Simulation summary

According to optB86b-vdW on r2SCAN geometries, substitutional palladium on the hafnium site in cubic hafnium nitride in Fm$\bar{3}$m (remark: not checked against measurements) has a solution energy of Pd relative to bulk Pd and bulk Hf of 3.93 eV.
At the RPBE on r2SCAN geometries level, the magnesium interstitial in hexagonal vanadium nitride in P$\bar{6}$m2 (remark: not checked against measurements; a structure wasn't relaxed in its final electronic state) shows an E$_{sol}$(Mg) vs. bulk Mg of 10.01 eV.
At the optB86b-vdW on r2SCAN geometries level, substitutional calcium on the aluminum site in cubic AlMo$_3$ in Pm$\bar{3}$n (remark: not checked against measurements) shows a solution energy of Ca relative to bulk Ca and bulk Al of 4.38 eV.
According to RPBE on rescaled r2SCAN geometries, the bound Br–vacancy pair, with the vacancy on the Al site, in tetragonal AlTiN$_2$ in I4$_1$/amd (6 N + 3 Ti + 1 Al around Br, one Ti displaced from its own site to a site of Al, vacancy formation included, Br reference Br$_2$(g), removed Al reference pure Al) (remark: not checked against measurements) has a solution energy without ZPE correction of 8.37 eV and a solution energy E$_{sol}$ with r²SCAN ZPE of 8.41 eV.